Simulation summary

formula  symmetry  functional  square root of the per-axis mean-square displacement (MSD) of Ba at 0 K [Å]  square root of the per-axis mean-square displacement (MSD) of Sr at 0 K [Å]  square root of the per-axis mean-square displacement (MSD) of Mg at 0 K [Å]  square root of the per-axis mean-square displacement (MSD) of Si at 0 K [Å]
BaSrMg2Si2  No. 99  r2SCAN  0.040  0.048  0.059  0.056